Calculated properties

Crystal; Case; Theory; Remark; Stretching force constant between Hf and As (the 4 nearest As) [eV/Å²]
GaAs (gallium monoarsenide); Hf_Ga, electrically neutral, paramagnetic with 1 unpaired e⁻; HSE06; "from a small supercell, whose images affect the defect strongly; the force constants are rough"; 8.7